## Ge(110) whose top-layer Ge atoms each carry one F, etch step H(g) → H (on its neighbour Ge), with the surface's Ge-Ge parted (the first reaction of H• near the Ge-Ge chain bond of (*Ge)(*GeF)2GeF), cell area 1.36 nm²
r2SCAN+rVV10 results
product-state length of the new Ge-H bond: 1.52 Å